With GGA-PBEsol, we obtain for Hf3MoRu2 (space group P4/mmm) a c44 of 80.75 GPa, a direction-averaged Drude plasma frequency of 5.405 eV, a basal-plane Drude plasma energy ħω_p of 5.801 eV, a c-axis Drude plasma frequency of 4.510 eV, a product of resistivity and electron mean free path, averaged over directions of 9.880 10⁻¹⁶ Ω m² and a (ρλ)_ab of 8.328 10⁻¹⁶ Ω m².